DFT results

With r2SCAN, we obtain for the Al4CuPt (100) surface (I422, no. 97) (12.3 Å film) a workfunction of 4.37 eV.
With LDA, we obtain for the (100) surface of CaFe2PAs (I4mm) (3.8 Å film) (remark: doubtful) a workfunction of 4.40 eV.